- Nb₄SiC₂P [P-6m2], point defect Ge_{Si}, site fraction 1/4: PBEsol N(E) within ~0.4 eV of EF 0.366 states/eV per atom
- Ta₂NiSi₂ [C2/m]: r2SCAN+rVV10 N(E) within ~0.2 eV of EF 0.164 states/eV per atom
- strontium indate (SrIn₂O₄) [Fd-3m], point defect N_{O}, site fraction 1/16: DD-r2SCANH calculated widest DOS gap near the Fermi level EF 3.596 eV, calculated ε(lowest unoccupied) − ε(highest occupied) 3.596 eV, net magnetic moment of the simulation cell (spin only) 1 μB, largest atomic spin magnetic moment 0.605 μB; vs measured: undoped SrIn2O4 (tunnel structure, Pnma): band gap 3.6 eV
- ordered ZnS₀.₆Se₀.₄ [Imm2]: r2SCAN V/N 21 Å³/atom
- Mg₆In₂Ga [P-62m]: HSE06 (remark: doubtful) N(E) within ~0.4 eV of EF 0.259 states/eV per atom
- H₃OBr, neutral point defect V_{O} in a sheet, 35 atoms per supercell: PBEsol calculated widest DOS gap near the Fermi level EF 5.111 eV, calculated ε(lowest unoccupied) − ε(highest occupied) 5.111 eV
- Sc₃Mn₂CuPb₃ [Amm2]: vdW-DF (remark: doubtful: it includes the strain energy of another functional's geometry) ΔH_mix relative to ScCuPb (P-62m) and ScMnPb (P-62m) -17.08 meV/atom
- V4NiGa [Cmmm], (100) surface, 9.8 Å film: MVS N(E) within ~0.2 eV of EF 0.979 states/eV per atom